Computed values

formula, space group, system, functional, adsorption energy of H on an anion [eV]
(1 1 0)-oriented double perovskite MoNiBa2O6 surface, -, on: anion, r2SCAN+U, -1.05
(1 0 0)-oriented FeDyO3 orthoferrite surface, -, on: anion, r2SCAN, -0.44
(1 3 1)-oriented V3Ti2Li4O10 surface, #2, -, r2SCAN+U, -0.01
pyrophanite (MnTiO3), R-3, "(0001) surface, on: anion, u: Ti 4", r2SCAN+U with 4 eV on Ti, 0.34
(0 1 0)-oriented β-VTeO4 surface, -, -, r2SCAN+U, -0.15
(10-12)-oriented VMg2O3 surface, #164, -, r2SCAN+U, 1.71
(1 1 0)-oriented VY3O6 surface, #36, on: anion, r2SCAN+U, 0.91
(01-12)-oriented ReSbO6 surface, #148, on: anion, r2SCAN, -0.72
HfV2O6, Pbcn, "(110) surface, on: anion", r2SCAN+U, -0.94
MgZnNiTi3O9, P3, "(10-12) surface, on: anion", r2SCAN+U, -0.02
(1 2 1)-oriented orthorhombic MnYO3 surface, #62, on: anion, r2SCAN+U, -1.53
(1 1 1)-oriented CeSr2O4 surface, #55, -, r2SCAN, -0.38